Computed values

BeZn8As6 (P21) was studied in r2SCAN, where its shear elastic modulus equals 36 GPa and its tensile modulus equals 92 GPa.
The (20-1) facet of monoclinic RbBiSb (No. 12) was studied in r2SCAN, where its surface formation energy equals 0.22 J/m².
Within r2SCAN, Sc2ZrN3 (P-3m1) is found to have a bulk modulus of 229 GPa.
stannite Cu2ZnSiTe4 (temperature: 600, bands: hse06, carriers: holes, doping: 19) was studied in AMSET without the carriers' screening of phonons (r2SCAN's bands fitted to HSE06's, with spin-orbit coupling), where its p-type carrier mobility at 600 K computed with AMSET equals 127 cm² V⁻¹ s⁻¹, its μh (AMSET, 600 K, second-best axis) equals 122 cm² V⁻¹ s⁻¹, its polar optical phonon (POP) fraction of intrinsic hole scattering at 600 K equals 89 %, its intrinsic hole–polar-phonon scattering rate at 600 K equals 28.1 per ps, its AMSET-calculated mobility at 600 K for a hole concentration of 10¹⁹ cm⁻³ equals 88 cm² V⁻¹ s⁻¹ and its σ (p = 10¹⁹ cm⁻³, 600 K, AMSET) equals 141 S/cm.
CaB3C (P4/mbm) (start: r²SCAN) was studied in G₀W₀@r2SCAN, where its τe at 2 eV (G₀W₀) equals 7.7 fs, its inelastic mean free path (IMFP) of 2 eV electrons from G₀W₀ equals 5.3 nm, its quasihole lifetime at 2 eV from one-shot GW equals 6.2 fs, its hole λ_inel (2 eV, G₀W₀) equals 2.5 nm and its inelastic mean free path (IMFP) of 5 eV electrons from G₀W₀ equals 0.8 nm.
Within DD-r2SCANH, MgAl3SiN5 (P21) is found to have a DD-r2SCANH minimum direct gap minus fundamental gap of 0.02 eV.
In3MoF6 (Fm-3m) was studied in r2SCAN+U, where its calculated energy band gap equals 1.73 eV.
Within linear response in r2SCAN, tetragonal YZrAl6 (No. 123) is found to have a r2SCAN electron-phonon coupling strength of 0.31.